Simulation summary

LDA run on wurtzite GaN with Gd on 8.33% of the cation sites, (0001) film at -1% biaxial strain, one quasi-random Ga44Gd4N48 cell, uniform polarization reversal through the layered hexagonal structure (remark: not checked against measurements) finished: ferroelectric switching barrier = 558.2 meV per formula unit, energy offset of the reversed-polarization state from the starting state, without dopant migration = 0.4 meV per formula unit
HSE06-D3(BJ)//r²SCAN+rVV10 with a ωB97M-V cluster correction run on α-cristobalite SiO2(101) with 4.9 NH2 per nm², etch step (*O)3Si(NH2) + HF(g) + NH3(g) → (*O)2SiF(NH2) + *OH + NH3(g) (HF breaking the Si-O back bond, with NH3 as the proton's relay), 1.63 nm² cell (remark: not checked against measurements; a better way to the gas may need less; the surface is metastable, as it has a lower form) finished: energy required to desorb the volatile reaction product = 0.35 eV
rev-vdW-DF2 run on CH2C(O)CHNCH_ads on copper (111) finished: shortest adsorbate-to-substrate C–Cu bond distance = 1.97 angstrom, shortest adsorbate-to-substrate O–Cu bond distance = 2.06 angstrom, longest carbon-nitrogen bond length in the adsorbate = 1.35 angstrom, maximum C–C bond distance in the adsorbate = 1.48 angstrom, intra-adsorbate C–O bond length = 1.31 angstrom
rev-vdW-DF2//r²SCAN+rVV10 run on a-HfO2 slab with 6.7 surface OH per nm², reaction [C6H5N]H* + Hf(NEtMe)4 → [C6H5N]Hf(NEtMe)3* + HNEtMe (Hf(NEtMe)4 = tetrakis(ethylmethylamido)hafnium) at a full inhibitor layer of aniline (bound by aniline + OH* → C6H6N* + H2O; 4.2 per nm²), 1.19 nm² supercell (remark: not checked against measurements; a higher saddle may lie on the way; an unconfirmed saddle; crowded by its periodic images; one patch of a glass that a learned potential made) finished: E_a from the adsorbed state = 2.45 eV
r²SCAN with semicore states run on amorphous In-Ga-Zn-O (In:Ga:Zn = 2:2:1), O atom (bonded to 1 In, 1 Ga and 2 Zn at 1.89 to 2.33 Å), pristine, quenched model 2 (remark: such values missed their lab check; a learned potential made the glass) finished: C_Q(¹⁷O) = 1.82 MHz
r²SCAN+rVV10 run on Al monomer on bare RuAl(110) (remark: this method missed its lab check on metal adatoms; the program warned about an electronic state; the slab's magnetism may be an artefact) finished: adatom binding energy relative to the free atom (negative = bound) = -4.535 eV
rev-vdW-DF2//r²SCAN+rVV10 run on AlCl3 adsorbed on fluorinated anatase TiO2(101), with 5.2 terminal F and 5.2 bridging F per nm², coverage 0.86 per nm², intact (remark: not checked against measurements; counts from the monomer, though the vapour can be largely dimers) finished: binding energy to the surface (negative if bound) = -0.76 eV
LAK on r²SCAN geometries run on a-InZnO (In:Zn = 1:3), O atom (bonded to 1 In and 3 Zn; 3.56 Å from the defect) at an O vacancy (charge 0; the missing O was bonded to 1 In and 3 Zn; nearest metals Zn at 1.7 Å, Zn at 1.8 Å, In at 2.0 Å, Zn at 2.4 Å and In at 3.3 Å) (remark: such values missed their lab check; a learned potential made the glass; the sign means little, as η is near 1) finished: C_Q(¹⁷O) = 2.77 MHz
PW6B95-D3(BJ)//ωB97X-D3(BJ) run on gas-phase silyl group transfer between WF6 and SiHCl3 producing W(SiCl3)F5 and HF (remark: not checked against measurements) finished: molar reaction enthalpy Δ_rH at T = 298 K = 161.0 kJ/mol
HSE run on V_O with added N near the a-HfO2/a-In3GaZn2O8 interface, 6.4 Å into the a-In3GaZn2O8 from interface 1 (remark: one site in one model; includes a wider rearrangement of the stack; this method missed its lab check) finished: Fermi level above the amorphous In3GaZn2O8 VBM at which charge states +3 and +2 have equal formation energy = 1.14 eV
r²SCAN+rVV10 run on tetragonal PbTiO3(001) film (space group P4mm) between two short-circuited VO2-terminated SrVO3(001) electrodes, 17 cation layers, PbO-terminated, cubic perovskite SrVO3 strained to match the film, abrupt interfaces, single domain (remark: not checked against measurements; carriers spilled into the film in r2SCAN+rVV10, so barriers and fields reflect a pinned band edge, not the interface) finished: E_z in the film (+z along the out-of-plane polarization) = -3.5 MV/cm
rev-vdW-DF2//r²SCAN+rVV10 run on Si(100)(2×1) with two H atoms per dimer (one on each Si), etch step (*O)(*Si)(*SiH)SiF + HF(g) + H2O(g) → (*Si)(*SiH)SiF2···*OH + H2O(g) (HF adding across the Si-O back bond, with H2O as the proton's relay; O inserted in one of its back bonds), 1.18 nm² surface cell (remark: r2SCAN+rVV10 missed its lab check on barriers; a better way to the gas may need less) finished: overall activation barrier including desorption (largest uphill energy difference from any state to a later one) = 1.20 eV
detailed balance with unit sticking on r²SCAN+rVV10//rev-vdW-DF2 run on Cl atom adsorbed on the Al/Co-terminated (110) surface of CoAl (remark: the same calculation in rev-vdW-DF2 missed its lab check on binding energies; the slab's lower magnetic state isn't used) finished: log10(k_d/s⁻¹) for desorption at 200 °C = -27.6, log10(k_d/s⁻¹) for desorption at 300 °C = -20.3, log10(k_d/s⁻¹) for desorption at 400 °C = -15.1
r²SCAN run on GaN (P6_3mc), Ge solute atom at an N lattice site near the I2 SF on (0001), charge state -1 finished: net atomic charge of Ge from Bader analysis, site nearest the fault plane = -0.77 e, d_NN(Ge), site closest to fault plane = 2.208 angstrom, germanium Bader net charge away from the fault (bulk-like site) = -0.81 e, nearest-neighbor distance of Ge far from the fault = 2.21 angstrom
r²SCAN run on near-interfacial In DB backed by one O and two P in the HfO2/InP(001) heterostructure (In-terminated substrate), 0.9 Å into the InP from interface 2, the lower cation-terminated (001) face of InP against HfO2, total charge +1, reaction: In-H + H in a bond of the channel → bare In + H2 (remark: one path at one site in one model; the bonds that change differ from those named; the products have a lower arrangement; not checked against measurements) finished: final-state energy relative to the isolated neutral dangling bond, gas-phase H2 and a hole at the InP VBM = -1.15 eV
r²SCAN ΔSCF on r²SCAN+rVV10 geometries run on bare W(110), O atom (bonded to C, and to 2 W of the surface) of intact adsorbed MeCHO, coverage 0.88 per nm² (remark: not checked against measurements) finished: core-level O 1s binding-energy shift (relative to O bonded to C in gaseous MeCHO, after adding the adsorbate-free surface's work function) = -2.09 eV, initial-state part of the O 1s shift (relative to O bonded to C in gaseous MeCHO, after adding the adsorbate-free surface's work function) = 2.07 eV, final-state (screening) part of the O 1s shift (relative to O bonded to C in gaseous MeCHO, after adding the adsorbate-free surface's work function) = -4.16 eV
LAK on r²SCAN geometries run on amorphous In-Ga-Zn-O (In:Ga:Zn = 4:2:3), O atom (bonded to 1 In, 2 Ga and 1 Zn; 3.43 Å from the defect) at interstitial H (charge -1; as H on metal; nearest metals Zn at 1.7 Å, Zn at 1.8 Å, In at 2.4 Å, In at 3.2 Å and Ga at 3.2 Å) (remark: such values missed their lab check; a learned potential made the glass; usually not the lowest form at this charge; includes a lasting rearrangement of the glass) finished: C_Q(¹⁷O) = 2.58 MHz
r²SCAN+rVV10//rev-vdW-DF2 run on elementary step CHCHCC* + * → CHCCC* + H* on Al3Ta(110) with Al termination (remark: not checked against measurements) finished: energy of reaction with all species adsorbed separately = 1.34 eV
CCSD(T)//ωB97X-D3(BJ) run on gas-phase DEA reaction GaCl2I + e⁻ → GaCl2⁻ + I (remark: not checked against measurements) finished: thermochemical onset at 0 K = -0.19 eV
CCSD(T)//ωB97X-D3(BJ) run on loss of neutral C2H4 on electron ionization of gas-phase Ag(C2H4) to leave Ag⁺ and 2 free electrons (remark: not checked against measurements) finished: thermochemical onset at 0 K = 7.65 eV
a collision-limit estimate on PBE0-D3(BJ) run on gas-phase reaction AlCl2 → AlCl + Cl (remark: not checked against measurements) finished: upper bound on log10(k∞/s⁻¹) at 200 °C = -18.3, upper bound on log10(k∞/s⁻¹) at 300 °C = -12.4, upper bound on log10(k∞/s⁻¹) at 400 °C = -8.3
CCSD(T)//ωB97X-D3(BJ) run on gaseous AlHPh, name: hydrido(phenyl)aluminium (remark: not checked against measurements) finished: vertical ionization potential = 7.30 eV, IP_ad = 6.48 eV, vertical EA = 0.87 eV, electron affinity E(optimized neutral) − E(optimized anion) = 1.29 eV, negative-ion vertical detachment energy = 1.59 eV
r²SCAN run on am-InGaZnO4, O atom (bonded to 3 In and 1 Zn; 2.37 Å from the defect) at interstitial H (charge +1; as a hydroxyl; nearest metals Ga at 2.4 Å, In at 2.5 Å, In at 2.7 Å, In at 2.9 Å and In at 3.0 Å) (remark: not checked against measurements; a learned potential made the glass; without the cell's charged background, about 0.2 eV higher per unit of positive charge; with the core hole its sign may differ) finished: initial-state ΔBE(O 1s) vs. the O mean in the defect-free film = -0.17 eV, O 1s binding energy shift in the initial-state approximation, relative to the same atom without the defect = 0.14 eV
HSE06 on r²SCAN+rVV10 geometries run on Ta in place of Hf at the 180° domain wall on (010) in polar orthorhombic (Pca21) HfO2, with the tetragonal pattern kept and the polar layers in register, charge +1, defect at (0, 0, 0) of the non-polar parent's cell, one defect per 53 Å² of wall, wall moving with oxygen staying in its cation tetrahedron (remark: not checked against measurements) finished: total barrier to moving the same area of domain wall with no defect present = 0.254 eV
harmonic transition-state theory on RPBE//rev-vdW-DF2 run on reaction H2* → 2 H* on Ir(111) precovered with 1.2 (MeCp) per nm², surface cell area 1.61 nm² (remark: a stray imaginary mode, so a lower structure may lie near; the saddle is mainly another motion than the bond's breaking) finished: 200 °C forward rate constant, log10(k/s⁻¹) = 10.1, 300 °C forward rate constant, log10(k/s⁻¹) = 10.5, 400 °C forward rate constant, log10(k/s⁻¹) = 10.8, log10 of the reverse rate constant in s⁻¹ at 300 °C, per site at unit coverages = 8.1, log10 of the probability of reaction per impinging gas molecule at 300 °C, provided the layer does not block it = -2.5
RPBE//rev-vdW-DF2 run on the reaction OH* → H* + O* on Si-terminated CoSi2(111) (remark: not checked against measurements) finished: energy of reaction with all species adsorbed separately = 0.30 eV
CCSD(T)//ωB97X-D3(BJ) run on the gas-phase dissociative ionization e⁻ + BH2Me → BHMe + H⁺ + 2 e⁻ (remark: not checked against measurements) finished: thermochemical onset at 0 K = 18.03 eV
ωB97M-V//ωB97X-D3(BJ) run on the gas-phase dissociation InCl3(CO)⁻ → InCl2(CO) + Cl⁻ (remark: not checked against measurements; the ion is at best metastable) finished: energy change on dissociation at 0 K = 2.24 eV
r²SCAN-D4//ωB97X-D3(BJ) run on gas-phase reaction MoOF4 + Si(NH2)(OSiH3)3 → Mo(OSi(OSiH3)3)(NH2)F4, second reactant: a molecular model of an amino group on oxide; surface modeled: silicon oxynitride (remark: not checked against measurements) finished: enthalpy barrier at 298 K with respect to the free reactants on the singlet potential energy surface = 66.6 kJ/mol
HISS run on V_O with added H near the a-HfO2/a-InGaZn4O7 interface, 5.4 Å into the a-HfO2 from interface 1 (remark: one site in one model; not checked against measurements) finished: energy gain on capture of a free H atom (positive if bound) without change of the charge state +1 = 3.93 eV
scalar-relativistic LDA run on isolated system of one neutral carbon atom and one neutral cesium atom, lowest-energy electronic solution found, head-on encounter, energy as E_CM (remark: not checked against measurements) finished: turning-point distance for a collision energy of 1 eV = 1.705 angstrom, turning-point distance for a collision energy of 3 eV = 1.588 angstrom, turning-point distance for a collision energy of 10 eV = 1.391 angstrom, turning-point distance for a collision energy of 30 eV = 1.172 angstrom, turning-point distance for a collision energy of 100 eV = 0.907 angstrom, turning-point distance for a collision energy of 300 eV = 0.658 angstrom
PBEsol ΔSCF on r²SCAN+rVV10 geometries run on β-Si3N4 (0001) with surface densities of 6.0 nm⁻² for NH2 and 6.0 nm⁻² for NH, C atom (in C6H19HfN4; bonded to 3 H and N; one of 2 alike) of the adsorbed product of the step N-Hf(NEtMe)3* + N2H4 → N-Hf(NEtMe)2(NHNH2)* + HNEtMe (earlier: Hf(NEtMe)4 binds at N-H and loses NEtMe as HNEtMe), at a coverage of 0.67/nm² (remark: not checked against measurements; the product may have lower forms) finished: C 1s BE shift with respect to C attached to 3 H and one N in gas-phase tetrakis(ethylmethylamino)hafnium = -1.34 eV